Simulation summary

| compound | space group | case | functional | remark | result |
|---|---|---|---|---|---|
| gaseous PbH2 | - | name: lead dihydride | ωB97M-V//ωB97X-D3(BJ) | - | Pb(6p) character of the hole left by vertical ionisation 52 %; H(1s) character of the hole left by vertical ionisation 30 %; Pb(6s) character of the hole left by vertical ionisation 15 %; r.m.s. radius of the orbital that loses an electron on vertical ionisation 1.8 Å |
| hydroxylated hexagonal La₂O₃(0001) with a surface OH concentration of 10.0 × 10¹⁴ cm⁻² | - | surface O atom (bonded to 4 La; 2.4 Å below the surface's top heavy atom; one of 5 alike) | PBEsol ΔSCF on r²SCAN+rVV10 geometries | its lab check passed, but had no case like this; one of several forms of this termination; the surface is metastable, as it has a lower form; a little less sure, as it converged slowly | EB(O 1s) (E_vac = 0, calibrated to one experimental line) 532.42 eV |
| gaseous Co(CO)(NO)(PH3) | - | name: carbonyl(nitrosyl)(phosphine)cobalt | PBE0-D3(BJ)//ωB97X-D3(BJ) | not checked against measurements | adiabatic IE 6.88 eV; vertical electron affinity (VEA) 0.67 eV; adiabatic electron affinity 1.10 eV; vertical photodetachment energy of the anion 1.41 eV |
| gas-phase reaction Si(CH₃)₄ + HCOOH → Si(CH₃)₃(OCHO) + CH₄ | - | - | CCSD(T)//ωB97X-D3(BJ) | the same calculation in ωB97M-V missed its lab check on activation energies | enthalpy of the singlet transition state relative to the separated reactants at 298 K 175.8 kJ/mol |
| diamond-cubic germanium | Fd-3m | defect pair of a H interstitial and a H interstitial (Hᵢ–Hᵢ), at the measured lattice, charge 0, Cs symmetry, local vibrational mode: the highest of 4, mainly a stretch of H-H | HSE06 | the cell may be too small | ω_harm (64-site cell, 1 k-point) 4041 1/cm |
| indium zinc oxide (amorphous, 1 In per 2 Zn) | - | O atom (bonded to 3 In; to 3 In and 1 Zn without the defect; 3.93 Å from the defect) at an O vacancy holding one H (charge +1; as H on metal; the missing O was bonded to 4 In; nearest metals In at 1.9 Å, In at 2.2 Å, In at 2.5 Å, Zn at 2.9 Å and In at 2.9 Å) | LAK on r²SCAN geometries | such values missed their lab check; a learned potential made the glass | ¹⁷O C_Q 2.61 MHz |
| cyclo[C(CH(CH₂)(CH₃))CHCC(CH₃)(O)CHCH]_ad + O_ad → cyclo[C(CH(CH₂)₂)CHCC(CH₃)(O)CHCH]_ad + OH_ad on the (10-15) surface of Ru | - | - | rev-vdW-DF2 | this method missed its lab check | barrier height from the separately adsorbed reactants 1.81 eV |
| amorphous HfO₂ surface at a coverage of 6.7 F atoms per nm² | - | surface Hf atom (bonded to 5 O and F, and to Cl of the adsorbate; 3.2 Å below the adsorbate-free surface's top heavy atom) beside reacted MoO2Cl2 (split into ClMoO2 (on Hf and O) and Cl (on Hf)), surface coverage 0.84 nm⁻² | r²SCAN on r²SCAN+rVV10 geometries | one small patch, and a learned potential made the glass; the surface is metastable, as it has a lower form; other products may be lower | Bader charge on Hf in the ground state 2.64 e; QTAIM charge of Hf in the presence of the core hole, including the hole's charge 2.77 e |
| gaseous IO | - | name: iodine monoxide | binary-encounter-Bethe (BEB) theory on Hartree-Fock orbitals with an ωB97M-V threshold | not checked against measurements | total ionization cross section at an incident electron energy of 70 eV 5.92 Å²; total ionization cross section at an incident electron energy of 100 eV 5.67 Å²; total ionization cross section at an incident electron energy of 200 eV 4.41 Å²; total ionization cross section at an incident electron energy of 500 eV 2.56 Å²; total ionization cross section at an incident electron energy of 1000 eV 1.55 Å² |
| gas-phase ligand-exchange reaction NbF₅ + Al(CH₃)₃ → Nb(CH₃)F₄ + Al(CH₃)₂F | - | - | transition-state theory with Eckart tunneling on ωB97M-V//ωB97X-D3(BJ) | not checked against measurements; in ωB97M-V at 300 °C it's limited by collisions, so only an upper bound; overstated, as the saddle lies below the reactants | log10 rate constant (cm3 molecule-1 s-1, 100 °C, high-P limit) -9.5; log10 rate constant (cm3 molecule-1 s-1, 200 °C, high-P limit) -9.5; log10 rate constant (cm3 molecule-1 s-1, 300 °C, high-P limit) -9.4; log10 rate constant (cm3 molecule-1 s-1, 400 °C, high-P limit) -9.5 |
| SiO₂-capped Si₀.₇₅Ge₀.₂₅(001) pseudomorphically strained to silicon | - | Si atom (bonded to 4 O at 1.60 to 1.63 Å; 1.1 Å into the amorphous SiO2 from the interface) in a stack | PBEsol ΔSCF on HSE06 geometries | atoms' shifts narrowly missed their lab check; one small model of the interface; the alloy is an ordered stand-in; the frozen core made Si's shifts 12% too large in test molecules; includes this model's interface dipole | Si 2p core-electron binding energy shift (ΔCEBE), with the Si₀.₇₅Ge₀.₂₅ interior average set to zero 3.34 eV; initial-state contribution to the Si 2p core-level shift relative to the mean line inside the Si₀.₇₅Ge₀.₂₅ 1.46 eV; core-hole screening contribution to the Si 2p shift with respect to the average line in the interior of the Si₀.₇₅Ge₀.₂₅ 1.88 eV |
| gaseous TiCl(OH)2 | - | name: chlorodihydroxotitanium | ωB97M-V//ωB97X-D3(BJ) | a ground state's spin is unsure | proportion of Ti 3d character in the extra electron's orbital in the optimised anion structure 85 %; proportion of Cl 3p character in the extra electron's orbital in the optimised anion structure 5 %; excess-electron MO fraction outside the free atoms' occupied AO shells (optimized anion) 7 %; RMS radius of the excess-electron orbital in the relaxed anion 1.2 Å |